Calculated properties

* trigonal HfP$_2$O$_6$F$_2$ [P-3m1], free-standing 2D crystal, 3-layer-thick film: r²SCAN+D3(BJ) EA 2.79 eV
* orthorhombic Mg$_2$Cd$_3$Se$_2$Te$_3$(100) surface [Imm2], film 8.9 angstroms in thickness: LDA (remark: doubtful: the cells may differ in a second way, such as a distortion that only some of them made, so their differences needn't come from the stated change) EA 4.03 eV